Simulation summary

With r2SCAN, we obtain for SnAuMg₄ [Pnma] a states at the Fermi level of 0.34 per eV per atom.

Calculations on Al₂Pd₃Mg₂ [R3̄m] with r2SCAN yield a states at the Fermi level of 0.27 per eV per atom.

Calculations on Zn₁₁Ba [I4₁/amd] with r2SCAN yield a states at the Fermi level of 0.18 per eV per atom.

Calculations on NiRh2Zn3 [P-3m1] with r2SCAN yield a states at the Fermi level of 0.40 per eV per atom.

Calculations on Ni₄MgB [P6/mmm] with r2SCAN yield a states at the Fermi level of 0.60 per eV per atom.

With r²SCAN+rVV10, we obtain for CuCaBaSb₂ [Cmc2₁] a states at the Fermi level of 0.54 per eV per atom.

Calculations on YVSb3 [Pbcm] with r2SCAN yield a states at the Fermi level of 0.35 per eV per atom.

With r2SCAN, we obtain for Al₃Pd₄Sc₂ [Cmce] a states at the Fermi level of 0.50 per eV per atom.